| Crystal | Functional | Lattice parameter along the a axis [Å] | Mass density [g/cc] | Mean NN distance [Å] | experimental value |
|---|---|---|---|---|---|
| C15 LaAl$_{2}$ | r2SCAN | 8.125 | 4.777 | 3.038 | a = 8.18 Å (C15 (Cu2Mg type), diffraction), density 4.74 g/cm³ (X-ray density) |